Computed values

a-SiO2 with 4.1 surface OH sites per nm², band of the C-C stretch of CH3 bonded to C (mixed with the N-C stretch of CH3 bonded to N; the higher in wavenumber of 2 such; 2 modes per cell) at the reacting site before the step O-H* + (O)2Hf(NEtMe)2* → (O)3Hf(NEtMe)* + HNEtMe (earlier: Hf(NEtMe)4 binds at O-H and loses NEtMe as HNEtMe, then the grafted group loses NEtMe as HNEtMe to another O-H), A_cell = 1.5 nm² | r2SCAN+rVV10 (remark: one small patch, and a learned potential made the glass) | mean length of the stretching bonds 1.520 Å | Cartesian force constant between the bond's two atoms (along the bond) 18.7 eV/Å² | share of the named motion in the band 42 %